First-principles data

r2SCAN meta-GGA run on monoclinic Sr2AlGeP (P21/m) finished: first-shell ⟨d⟩ at the Sr site = 3.244 Å
HSE06 hybrid DFT run on Sr3Al2O6 (I4/mmm), at 6 GPa (remark: doubtful: the result may have an error that comes from the set-up or the analysis) finished: first-shell ⟨d⟩ at the Sr site = 2.496 Å